DFT results

Formula; Space group; System; Theory; Remark; Result
amorphous SiO2 with 4.1 OH per 100 Å² of surface; -; "reaction O-[C5H13O2Si]* + HfCp(NMe2)3 → O-Hf(C5H5)(NMe2)2* + [C5H13O2Si]NMe2 (HfCp(NMe2)3 = (cyclopentadienyl)tris(dimethylamido)hafnium) at a full inhibitor layer of trimethoxy(propyl)silane (bound by Si(nPr)(OMe)3 + H* → SiC5H13O2* + CH4O; 2.8 per nm²), simulation cell cross-section 1.45 nm²"; ωB97M-V//r2SCAN+rVV10; "not checked against measurements; from a constrained structure, not a true saddle; one patch of a glass that a learned potential made; the slab has a lower form"; "energy of the transition state with respect to the separated reactants 2.99 eV; ETS − EIS, with the adsorbed state as initial state (IS) 3.79 eV"
isolated neutral V–Y atom pair; -; zero of energy at infinitely separated atoms, lowest electronic state obtained; scalar-relativistic CCSD(T); "not checked against measurements; less sure, as one determinant describes the pair poorly"; interaction energy at a separation of 1.8 Å 1.388 eV
CdS; P63mc; inversion domain boundary of the type IDB* on (10-10), repeated every 29 Å; HSE06 on r2SCAN geometries; "not checked against measurements; a shift away from the gap comes only from the repetition"; "calculated band gap reduction -0.010 eV; valence-band offset relative to the perfect crystal (positive when the edge is higher) 0.008 eV; conduction band offset relative to the perfect crystal (positive upward) 0.018 eV"
4H-SiC(11-20):H; -; reaction NH2(g) + H* → NH3(g) (abstraction by a radical) at a surface Si atom, periodic surface cell, 1.07 nm²; r2SCAN+rVV10; -; "zero-point energy correction to the adsorption energy before reaction 0.06 eV; ΔZPE of reaction (separated reactants → separated products) 0.17 eV"
H-terminated AlN(0001)-(2×2) with N adatoms; -; neutral Sc atom on Al's site, periodic surface cell, 1.00 nm²; ωB97M-V//r2SCAN+rVV10; r2SCAN+rVV10 missed its lab check; "segregation energy from the fifth atomic layer to the top atomic layer (a covered site) (negative if favourable) 0.24 eV; segregation energy from the fifth atomic layer to the top atomic layer (a site that bears an adatom) (negative if favourable) -1.19 eV; relative energy of the impurity in the third vs. the fifth atomic layer (negative if the third is more stable) -0.96 eV"
atomic Ir adsorbed on Ir(211) precovered with 11.0 O per nm²; -; 1.09 nm² cell; rev-vdW-DF2; "this method missed its lab check on clean surfaces; the layer rearranges into a higher form than its reference, and a lower one may exist; an adsorbed state may be short-lived; the search may have missed a lower arrangement of the layer"; "E_f vs. bulk Ir 1.26 eV; ΔE_ads relative to the clean surface (positive = weaker adsorption) 0.74 eV"
one Pd atom on a free-standing pristine SnS2 monolayer with the octahedral 1T structure; -; at the saddle point for penetration through the sheet; r2SCAN+rVV10; -; "normal distance to the central plane of the 2D layer 0.17 Å; Bader effective charge of Pd, positive for electron loss -0.10 e; atomic moment of palladium by Hirshfeld analysis 0.00 Bohr magnetons; net spin moment 0 Bohr magnetons; minimum Pd–S separation 2.32 Å; minimum Pd–Sn separation 2.50 Å"
HfO2:Er (Pca2₁, 6.25% cation-site substitution, 1.56% of O sites vacant for charge balance); -; (001) growth plane, +2% biaxial strain, disorder represented by a single quasi-random Hf30Er2O63 supercell; r²SCAN; "not checked against measurements; 4f levels left out"; calculated band-gap energy (counting any defect levels) 3.9 eV
amorphous phase of In-Ga-Zn-O with 10:1:1 cation stoichiometry; -; "In atom (neighbours O at 2.09, 2.10, 2.13, 2.26 and 2.27 Å; nearest metal In at 3.23 Å; 2.27 Å from the defect) at an O vacancy (charge +1; the missing O was bonded to 3 In; nearest metals In at 2.0 Å, In at 2.2 Å, In at 2.3 Å, In at 3.1 Å and In at 3.6 Å)"; r²SCAN; "a learned potential made the glass; it may ionize in a larger cell; this form is never the stable one in HSE06"; "s-projected atomic spin population (PAW sphere) 0.010 electrons; p-orbital spin population in the atom's PAW sphere 0.009 electrons; net spin of d character in the atom's projector augmented-wave sphere 0.003 electrons"
brookite TiO2 with 4 Ti replaced by Si in a cell of 8 formula units; -; one quasi-random structure, cell and atomic positions fully optimized; HSE06 on r2SCAN+rVV10 geometries; "the same calculation in r2SCAN+rVV10 missed its lab check; these methods wrongly put other TiO2 phases below rutile; the brookite cell's phonons weren't tested"; energy with the rutile phase taken as zero -7.3 meV per formula unit
Y-Nb co-doped m-HfO2 (P21/c), 6.25 cat% Y and 6.25 cat% Nb; -; no applied stress, one SQS realization with cell contents Hf28Y2Nb2O64; LDA; not checked against measurements; "min(apc, bpc, cpc) 5.057 Å; intermediate-length cell edge in the pseudocubic setting 5.153 Å; longest pseudocubic lattice parameter 5.218 Å"
gaseous ZrCl4(AsH3); -; name: (arsine)tetrachlorozirconium; B2GP-PLYP-D3(BJ)//ωB97X-D3(BJ); not checked against measurements; "vertical IE 10.32 eV; adiabatic ionization energy 9.55 eV; VEA 0.97 eV; adiabatic electron affinity (AEA) 1.44 eV; anion VDE 1.84 eV"
amorphous Si3N4, surface groups: 4.3 NH2/nm² + 4.3 NH/nm²; -; reaction N-H* + Mo(NMe2)4 → N-Mo(NMe2)3* + HNMe2 (Mo(NMe2)4 = tetrakis(dimethylamido)molybdenum), 1.16 nm² slab cell, gas phase at 10 Pa; transition-state theory on ωB97M-V//r2SCAN+rVV10; "r2SCAN+rVV10 missed its lab check on sticking probabilities; a structure isn't fully relaxed; its edge-sharing tetrahedra may be unusually reactive; one patch of a glass that a learned potential made; the slab has a lower form"; decadic logarithm of the reverse reaction rate constant, k in s⁻¹, at 250 °C 10.9
3-atom indium cluster on an unsupported MoS2 monolayer with one out of 16 upper-layer S atoms missing; -; without surface reaction; r2SCAN+rVV10; "this method missed its lab check; only one of the forms has an atom in the vacancy; a much lower form may have been missed; the heaped form may be barely stable, or a saddle; the flat form isn't level"; energy of the heaped or upright form less the flat-lying form 2.29 eV
Si–O scission (cluster: Si(CH3)3-OSiH3, model for: low-k OSG, etchant: H2SO4, solvent: water); -; reactants plus 3 explicit H2O, preformed etchant complex conc. 1 M, direct non-adduct route; r2SCAN-D4/SMD//B3LYP-D4; "this method missed its lab check; the change with temperature is unreliable"; "base-10 logarithm of the per-bond Eyring rate in s⁻¹ at 80 °C and a pre-associated etchant concentration of 1 mol L⁻¹ -3.3; base-10 logarithm of the per-bond Eyring rate in s⁻¹ at 160 °C and a pre-associated etchant concentration of 1 mol L⁻¹ -1.8"
clean RuAl(110) slab; -; "C atom (bonded to 3 H and C; 3.3 Å above the adsorbate-free surface's top heavy atom; one of 3 alike) of intact adsorbed Si(OEt)4, coverage 1.00 × 10¹⁴ cm⁻²"; r2SCAN on r2SCAN+rVV10 geometries; at best metastable, as a reacted form is lower; "atoms-in-molecules (AIM) charge on C in the ground state 0.08 e; Bader charge on core-ionised C, counting the hole's positive charge -1.11 e; Bader electron gain ΔN of the adsorbate in response to core ionization (overestimates the transferred charge) 0.49"
step in which adsorbed N2H4 and adsorbed O react to give adsorbed NH2NH and adsorbed OH on W(110); -; -; RPBE//rev-vdW-DF2; the barrier may be too low, as DFT didn't follow the whole path; activation energy Ea (reference: reactants adsorbed separately) 0.63 eV
silicon; #227; Zn on an interstitial site at the Shockley partial with a 90° angle between Burgers vector and dislocation line, Burgers vector 1/6⟨112⟩, line along ⟨110⟩, glide plane (111), core structure: glide set, with the double-period reconstruction, one defect per 15.4 Å of line; r²SCAN; not checked against measurements; "ε(+2/+1) − E_VBM in the bulk 0.03 eV; ε(+1/0) − E_VBM in the bulk 0.40 eV"
CH2CH* → C2H2* + H* on Hf/N-terminated HfN(100); -; -; rev-vdW-DF2; -; "r(C···H) of the scissile bond in the transition structure 1.79 Å; imaginary frequency of the transition state (magnitude, rigid slab) 660 cm⁻¹; total net Bader charge of the adsorbed species in the TS geometry -1.45 e; change in forward activation energy on including zero-point energy -0.18 eV"
amorphous HfO2 with 6.7 OH per nm²; -; "reaction O-[C4H12NSi]* + Hf(OtBu)4 → O-Hf(OtBu)3* + [C4H12NSi]OtBu (Hf(OtBu)4 = tetrakis(tert-butoxo)hafnium) at a full inhibitor layer of bis(dimethylamino)dimethylsilane (bound by SiMe2(NMe2)2 + H* → SiC4H12N* + C2H7N; 1.7 per nm²), less one molecule per cell,, 1.19 nm² cell"; optB88-vdW//r2SCAN+rVV10; "not checked against measurements; from a constrained structure, not a true saddle; one patch of a glass that a learned potential made"; energy of the transition state with respect to the separated reactants -0.38 eV
regular O atom near the interface of amorphous Al2O3 on β-Ga2O3(-201); -; 1.0 Å into the amorphous Al2O3 from interface 2, total charge +1, reaction: O-H → H on another O, sought towards the channel's middle; r²SCAN; "one path at one site in one model; only H's modes are counted; not checked against measurements"; "vibrational zero-point term in the forward activation barrier for ¹H -0.148 eV; ZPE(TS) − ZPE(initial state), D isotope -0.105 eV; zero-point vibrational energy correction to the reverse activation barrier, ordinary hydrogen (¹H) -0.135 eV; zero-point contribution to the barrier of the back reaction with deuterium -0.096 eV; ZPE correction to the reaction energy (H) -0.012 eV; change in reaction energy due to zero-point energy, deuterated -0.009 eV"
C; Fd-3m; Pt on C's site, charge +2, no free-carrier scattering, 1e20 defects/cm³; PBEsol (partly with r2SCAN force constants) + T-matrix and Boltzmann transport; "the same calculation in r2SCAN missed its lab check on dopants that give free carriers; from a small supercell, whose images affect the defect strongly"; "lattice thermal conductivity κL at 300 K in the mass-only approximation for defect scattering 492 W/m·K; lattice thermal conductivity κL at 300 K including only the force-constant perturbation of the defect 952 W/m·K"
F-43m InAs host with magnesium incorporated at 1.56% of the indium lattice positions (2.8×10²⁰ cm⁻³); -; periodically arranged neutral impurities, cell dimensions from r2SCAN+rVV10 for the undoped crystal, no spin-orbit interaction; LAK on r2SCAN geometries; not checked against measurements; "EV − EF 0.109 eV; conduction band edge energy measured from the Fermi level 0.724 eV"
ZrO2 in the polar orthorhombic Pca2_1 structure with La replacing 6.25% of the cations and O vacancies on 1.56% (compensating) and 1.56% (uncompensated) of the O sites; -; no applied stress, one SQS realization with cell contents Zr30La2O62; r2SCAN+rVV10; the gap is narrow, which makes responses unsure; "mean Z* of La 3.97 e; mean Z* of Zr 5.34 e; mean Z* of O -2.71 e"
gallium nitride; -; complex formed by a S-on-N substitution and a vacant Ga site, charge -2, atom: S with 3 Ga at 2.24 to 2.25 Å, part of the defect; PBEsol ΔSCF on r2SCAN geometries; such values missed their lab check, which had only other elements; S 2p core-level shift with respect to S_N in the +1 charge state -1.81 eV
zinc blende AlN with Zn on 25% of the cation sites and Ti on 25% of the cation sites; -; stress-free, one quasi-random Al24Zn12Ti12N48 cell; LDA; not checked against measurements; unit-cell dimension a 4.433 Å
one Ga atom on free-standing pristine graphene; -; -; HSE06+rVV10 on r2SCAN+rVV10 geometries; not checked against measurements; through-sheet diffusion barrier from where the atom lands 10.50 eV
clean (0001) surface of ruthenium; -; "C atom (in C11H13Hf; bonded to H, 2 C and Hf; one of 8 alike) of reacted HfCp2Me2 (split into C11H13Hf (on Ru) and CH3 (on Ru)), coverage 0.99 × 10¹⁴ cm⁻²"; r2SCAN on r2SCAN+rVV10 geometries; "other products may be lower; a charge-transfer final state, so the main line may lie higher"; "Bader charge on core-ionised C, counting the hole's positive charge -1.28 e; Bader electron gain ΔN of the adsorbate in response to core ionization (overestimates the transferred charge) 0.83"
0.5 ML O(3-fold hollow)/Mo(110)-(2×1); -; O atom (bonded to H and C, and to 2 Mo of the surface) of intact adsorbed iPrOH, coverage 0.89 × 10¹⁴ cm⁻²; PBEsol ΔSCF on r2SCAN+rVV10 geometries; not checked against measurements; core-level O 1s binding-energy shift (relative to O bonded to H and C in gaseous iPrOH, after adding the adsorbate-free surface's work function) 0.21 eV
single K atom on freestanding 1T-HfS2 monolayer with two S vacancies at nearest sites on opposite faces; -; adatom at its adsorption site, supercell with 46 sheet atoms; HSE06+rVV10 on r2SCAN+rVV10 geometries; -; "HOMO energy referenced to vacuum at the atom-bearing face -4.08 eV; lowest unoccupied eigenvalue aligned to the electrostatic vacuum potential on the atom's side -3.79 eV"
In2O3 with an amorphous structure; -; metal atom (of those within 4 Å) whose 1s level changes most at an O vacancy (charge +2); LAK ΔSCF on r2SCAN geometries; "not checked against measurements; a learned potential made the glass; without the cell's charged background, about 0.2 eV higher per unit of positive charge; some sites aren't minima in HSE06; some sites include a lasting rearrangement of the glass"; "ΔEB(In 3d) relative to the In average in the defect-free film (mean of 16 sites where the atom is In) 0.39 eV; minimum In 3d core-level shift (CLS) across 16 In sites, referenced to the mean In binding energy in the defect-free film -0.19 eV; In 3d core-level shift (CLS) from the mean In 3d BE of the defect-free film, maximum across the 16 sites that are In 0.85 eV; mean In 3d core-level binding-energy shift over the 3 sites bonded to 4 O (relative to the In mean in the defect-free film) 0.32 eV; mean In 3d core-level binding-energy shift over the 13 sites bonded to 5 O (relative to the In mean in the defect-free film) 0.41 eV"
amorphous phase of In-Ga-Zn-O with 1:1:2 cation stoichiometry; -; "O atom (bonded to 1 In and 2 Ga; 1.74 Å from the defect) at interstitial H (charge +1; as a hydroxyl; nearest metals Zn at 2.3 Å, Zn at 2.5 Å, Ga at 2.5 Å, In at 2.9 Å and Ga at 3.0 Å)"; r²SCAN; "not checked against measurements; a learned potential made the glass; without the cell's charged background, about 0.2 eV higher per unit of positive charge; with the core hole its sign may differ"; "initial-state contribution to the O 1s binding energy shift from the average over O atoms in the defect-free film -0.20 eV; initial-state oxygen 1s core-electron binding energy minus that of the same atom without the defect 0.17 eV"